Calculated properties

Within rev-vdW-DF2, the reaction Cu(hfac)(cod)(g) + 7/6 [AlH(CH3)2]3(g) → CuAl2(s) + Al(hfac)(CH3)2(g) + 1/2 Al(CH3)3(g) + cod(g) + 7/2 CH4(g) (cod: 1,5-cyclooctadiene, hfac: hexafluoroacetylacetonate) (remark: this method missed its lab check, putting depositions too far uphill) is found to have an electronic reaction energy of -3.33 eV, a reaction free energy with each gas at 1 bar (200 °C) of -5.39 eV, a reaction free energy with each gas at 1 bar (300 °C) of -5.84 eV and a reaction free energy with each gas at 1 bar (400 °C) of -6.28 eV.
Within RPBE on r2SCAN geometries, an Hf atom occupying an Zr site in amorphous Cu₅₀Zr₅₀ (site-averaged) (remark: not checked against measurements; a learned potential made the glass; only 1 site gave a value) is found to have a substitution energy (against bulk Hf and bulk Zr) of 0.02 eV.
Pt at the Cu Σ3 (112)[11̄0] symmetric tilt GB (fcc) (on an Cu site in the boundary plane, one solute per 0.63 nm²) was studied in DFT (r2SCAN) (remark: this method missed its lab check), where its segregation energy from a substitutional site in bulk Cu (negative if bound) equals 0.05 eV.
The Ir_{Zn} defect in Zn₄SeS₃ (space group P4̄3m, cubic) (ordered phase of the alloy) was studied in r2SCAN with HSE06 band edges (remark: spin-orbit coupling matters here, and is left out; less sure for a partly filled d or f shell; a charge may not be stable; the host's gap may be too narrow), where its transition level above valence band (-1/-2) equals 2.85 eV and its transition level below conduction band (-1/-2) equals 0.19 eV.
Within transition-state theory on HSE06-D3(BJ)//r2SCAN+rVV10, the reaction Si(SiH3)4(g) + H* → Si(SiH3)3* + SiH4(g) (exchange with a surface group; the two bonds swap partners) at a surface Si atom on hydrogen-passivated silicon (111) surface (1.15 nm² surface cell) (remark: not checked against measurements) is found to have a log10 of the rate constant of crossing the barrier in s⁻¹ (from the adsorbed state, 400 °C) of -6.1, a log10 of the rate constant of crossing the barrier in s⁻¹ (from the adsorbed state, 600 °C) of -1.8, a log10 of the rate constant of crossing the barrier in s⁻¹ (from the adsorbed state, 800 °C) of 1.0 and a log10 of the rate constant of crossing the barrier in s⁻¹ (from the adsorbed state, 1000 °C) of 2.8.
the In_3 cluster on W(110) with a 1/2 ML (2×1) O overlayer in threefold hollows (before reaction with the surface) was studied in RPBE (remark: the same calculation in r2SCAN+rVV10 missed its lab check), where its energy of the heaped or upright form less the flat-lying form equals 0.52 eV.
Within r2SCAN on r2SCAN+rVV10 geometries, a free-standing rutile (P42/mnm) SnO₂(110) slab with 6 cation layers (2×1 cell, bare, 2 In and 1 V_O per 43 Å² cell with In substituted for Sn, dopants in the middle layers) (remark: not checked against measurements) is found to have a solution energy (taking up bixbyite In2O3 and giving off rutile SnO2) of 1.172 eV per In and a magnitude of the change on doping in the vacuum-level step of 0.01 eV.
Within RPBE on r2SCAN geometries, Si on P's site in MoP (space group P-6m2) (rich limits set by the pure elements or spontaneous vacancies, ignoring other compounds) (remark: not checked against measurements) is found to have a solution energy (Mo-rich, Si from bulk Si) of -0.63 eV and a solution energy (P-rich, Si from bulk Si) of 0.63 eV.
Within DFT (r2SCAN), an O atom (bonded to 1 Ga and 3 Zn; 3.29 Å from the defect) at an O vacancy (charge +2; the missing O was bonded to 1 Ga and 2 Zn; nearest metals Zn at 2.0 Å, Zn at 2.7 Å, Ga at 2.7 Å, Zn at 2.8 Å and Zn at 3.0 Å) in amorphous ternary oxide containing gallium and zinc in a mole ratio of 1 to 5 (remark: such values missed their lab check; a learned potential made the glass; includes a lasting rearrangement of the glass; the sign means little, as η is near 1) is found to have a quadrupole coupling C_Q of ¹⁷O of 2.19 MHz and a field-gradient asymmetry η of 0.99.
The reaction SH* → S* + H* (decomposition of an adsorbed fragment; the group's H moves to a surface As atom that is three or more bonds from its site, and its S atom bonds to a surface In atom that is two bonds from its site) at two bonded surface atoms (In-SH and As-H) on otherwise unpassivated InAs(110) surface (1.57 nm² surface cell) was studied in HSE06-D3(BJ)//r2SCAN+rVV10 (remark: not checked against measurements), where its reaction energy equals 0.97 eV and its reaction energy (to the product, at the best site found) equals 0.79 eV.
Within RPBE//r2SCAN+rVV10, the etch reaction 1/2 Cu2O(s) + CF3COOH(g) → Cu(CF3COO)(g) + 0.5 H2O(g) of Cu₂O in its bulk form (space group Pn-3m) (remark: only r2SCAN+rVV10 has a lab check's verdict) is found to have an overall reaction energy per atom removed of 1.61 eV.
Within optB88-vdW//rev-vdW-DF2, the reaction Ru(CH2CHCHCH2)(PhEt)* → Ru(CH2CHCHCH)(PhEt)* + H* on Ru(0001) precovered with 7.5 NH per nm² (1.59 nm² cell, PhEt: ethylbenzene) (remark: the same calculation in rev-vdW-DF2 missed its lab check on clean surfaces' barriers; an adsorbate's ring lies on the surface, and has nearly left its metal; the layer has a lower arrangement that the search missed; the barrier may be far too high, as the path may not begin at the reactant's lowest pose) is found to have an activation barrier from the adsorbed reactant of 1.18 eV.
Within RPBE on rescaled rev-vdW-DF2 geometries, an interstitial oxygen impurity just beneath the (111) face of palladium (O coverage 10.1 atoms/nm² (6 per cell), most weakly bound atom at its most stable subsurface site within 2.15 Å of the surface, the rest staying adsorbed) (remark: the same calculation in rev-vdW-DF2 missed its lab check on pure metals; a host atom moved far off its site; metastable, as a structure with a displaced host atom lies lower) is found to have an energy relative to O on the surface of -0.09 eV.
one Br atom on free-standing monolayer 1H-WSe₂ with a double Se vacancy spanning both faces at minimum separation (saddle-point configuration for penetration) was studied in RPBE-D3(0) on r2SCAN+rVV10 geometries (remark: bonds of the sheet break open; new bonds form within the sheet; an electronic state is unsure), where its net spin moment equals 1 μB.
Within optB88-vdW//rev-vdW-DF2, the reaction Ru(acac)3* → Ru(CH3C(O)CHC(CH2)O)(acac)2* + H* on Al/Ru-terminated RuAl(110) (acac: acetylacetonate) (remark: this method puts whole depositions too far uphill) is found to have a reaction energy (each species adsorbed separately) of -0.40 eV.
the aqueous-phase hydrolysis of the Si-N linkage by water in the SiF₃-NHSi(CH₃)₃ cluster representing SiCN (associative mechanism, in pure water, 3 extra water molecules treated explicitly) was studied in ωB97M-V/SMD//B3LYP-D4 (remark: this method missed its lab check; no saddle was found, so a constrained structure stands in for it), where its Gibbs energy of the fourth transition state relative to the separated reactants (Si-N breaks, 25 °C) equals 5.7 kJ/mol.